* InAl₂P₃ [Cc]: HSE06+D3 total magnetic moment per atom 0.00 μB/atom
* Rb₂Zn₃GeAs₄ [C222]: r²SCAN V/N 24.9 Å³/atom
* PaNi₄Pt [F4̄3m]: r²SCAN ρ 13.50 g cm⁻³, decomposition energy ΔEd (compound minus competing phases) -58 meV per atom, crystal binding energy relative to isolated atoms 5.65 eV/atom, density of states at the Fermi level 0.59 per eV per atom
* Gd₂Ni₂Zn [Immm], (011) surface: r²SCAN surface energy γ 1.22 J m⁻²
* Ag₆TlTe₂ [P4/mmm]: r²SCAN total magnetic moment per atom 0.00 μB/atom
* Ba₃AgN [P6₃/mmc], (101̄0) surface: r²SCAN surface energy γ 0.27 J m⁻²
* Mn4Co5Ga [R-3m]: r²SCAN average energy of a set of vacancies 1.19 eV
* BaSrO₂ [R3̄m]: r2SCAN+rVV10 ρ 5.64 g cm⁻³, decomposition energy ΔEd (compound minus competing phases) 22 meV per atom, crystal binding energy relative to isolated atoms 5.38 eV/atom
* ScTiP [P4/nmm], (001) surface: r²SCAN work function 2.41 eV
* BaIrO2 [Cmcm]: r²SCAN elongation of the Wulff shape 1.8, flatness of the equilibrium crystal habit 1.09, percentage area of the main crystallographic form in the equilibrium habit 45 %, Wulff-averaged surface energy 0.76 J m⁻², energy of formation for a particle 5 nanometres in size -1.649 eV/atom, Wadell sphericity of the Wulff polyhedron 0.89
* Eu₂Mo₂O₇ [Fd3̄m]: r²SCAN formation energy from the elements -2.70 eV/atom
* BiSc₄Te₃ [I4/mmm]: GGA-PBEsol formation energy from the elements -1.06 eV/atom
* Na₂Ga₄O₇ [P3̄1m]: r2SCAN+rVV10 ρ 4.95 g cm⁻³, decomposition energy ΔEd (compound minus competing phases) 53 meV per atom, crystal binding energy relative to isolated atoms 4.71 eV/atom
* Ca₃Mg [P4/mmm]: r²SCAN computed electronic band gap 0.00 eV
* TiRu₇O₁₆ [Immm], (010) surface: r²SCAN surface energy γ 1.19 J m⁻²
* geikielite (MgTiO3) [R-3], Sb on Ti's site: r2SCAN, against HSE06's band edges defect donor level below the conduction band edge 1.00 eV, ionisation energy of the defect's deepest level with respect to the closer band edge 1.00 eV
* LaSnO [P4/nmm], (102) surface: GGA-PBEsol surface energy γ 0.75 J m⁻²
* Sc₃OsC₄ [Immm], (001) surface: r2SCAN+rVV10 surface energy γ 2.17 J m⁻²
* NaBiO₂ [C2/c]: HSE formation energy from the elements -1.31 eV/atom
* Hg₂In₂S [R3̄m], (202̄5) surface: r2SCAN+rVV10 work function 4.08 eV
* Dy₂CuAl₃ [R3̄m]: r²SCAN formation energy from the elements -0.52 eV/atom
* MgMoN₂ [P6₃/mmc]: G0W0 with spin-orbit coupling computed electronic band gap 1.29 eV
* ThMg15 [P-6m2]: r²SCAN ρ 2.59 g cm⁻³, decomposition energy ΔEd (compound minus competing phases) 54 meV per atom, crystal binding energy relative to isolated atoms 1.93 eV/atom, density of states at the Fermi level 0.40 per eV per atom
* Al₂Se₃ [Cc]: DD-r2SCANH with spin-orbit coupling bandgap difference (lowest direct − fundamental, DD-r2SCANH) 0.02 eV